{"formula": "Cd3SSe2", "sg": "I-4m2", "xc": "r2SCAN0", "calculated band gap [eV]": 2.51}
{"formula": "ordered BaAl0.5Ga1.5O4", "sg": "P1", "xc": "DFT-HSE06", "calculated band gap [eV]": 5.16}
{"formula": "AlGaBP3", "sg": "P3m1", "xc": "evGW0@r2SCAN", "calculated band gap [eV]": 1.86}
{"formula": "LaSrAsS", "sg": "R3m", "case": "+5.4% shear, axes [11-20] and [0001]", "xc": "DFT-HSE06", "calculated band gap [eV]": 1.28}